Mg5CdS6 (magnesium cadmium sulfide) [C2/m] | r2SCAN | electron effective mass m_e* at 14° from a 0.36 m_e | electron effective mass at 14° from c* 0.37 m_e | effective electron mass in the b direction 0.42 m_e
intermetallic Ca3Pd3Pt [Cmcm] | r2SCAN | electronic density of states N(E_F) with SO coupling 0.42 per eV per atom